- RhCo$_{4}$ in I4/m: r2SCAN cell volume per atom 11.6 A^3/atom
- NbNiGe in P4/nmm: HSE06 cell volume per atom 14.1 A^3/atom
- Hg3Al3Sb3SO2 in Cm: AM05 electron effective mass m* 0.21 m_0
- Co3PtAl4 in R3: PBEsol enthalpy of mixing ΔH$_{mix}$ from the P213 end members PtAl and CoAl 14.21 meV atom⁻¹, Hill-averaged Poisson ratio 0.303, longitudinal sound speed in the polycrystalline material 5.950 km s⁻¹, transverse sound velocity v$_{t}$ of the polycrystalline aggregate 3.162 km s⁻¹, Debye temperature from elastic constants 453.3 K